{"formula": "Ga-Zn-O in the amorphous phase (Ga:Zn at. ratio 5:1)", "case": "Ga atom (with a share of the trapped electrons; neighbours O at 1.86, 1.90 and 1.93 Å; nearest metal Ga at 2.80 Å; 1.54 Å from the defect) at an O vacancy (charge 0; the missing O was bonded to 2 Ga and 2 Zn; nearest metals Ga at 1.5 Å, Ga at 1.7 Å, Zn at 2.5 Å, Zn at 2.6 Å and Ga at 3.3 Å)", "xc": "r2SCAN ΔSCF", "remark": "not checked against measurements; a learned potential made the glass", "EB(Ga 2p) − ⟨EB(Ga 2p, defect-free film)⟩ [eV]": 0.00}
{"formula": "clean (001) surface of GaAs in the β2(2×4) structure", "case": "reaction In(CH3)3(g) → In(CH3)2* + CH3* (dissociative adsorption; In(CH3)2 goes to the As atom and CH3 to the Ga atom) at a threefold atom at the trench's edge and the dimer atom that it bears (bare Ga and bare As), in-plane supercell area 2.55 nm²", "xc": "r2SCAN+rVV10", "In-As bond length of the newly formed bond in the product [Å]": 2.73, "C-Ga bond length of the newly formed bond in the product [Å]": 1.96}